Calculated properties

At the r2SCAN+SOC level, neutral W on the Se site (W_Se) (site 3 of 6) in a sheet of WZrPdSe6 (27-atom cell) shows a workfunction of 5.29 eV. According to GGA-PBEsol, a (110) slab of Al2FeRu (Fm-3m) (6.2 Å film) has a workfunction of 4.81 eV. At the r2SCAN+SOC level, a (001) slab of In2PdCa (Cmcm) (7.7 Å film) shows a workfunction of 3.92 eV. At the r²SCAN level, a (110) slab of Cu2CoRuTi4 (P4mm) (4.3 Å film) (remark: doubtful) shows a workfunction of 4.31 eV.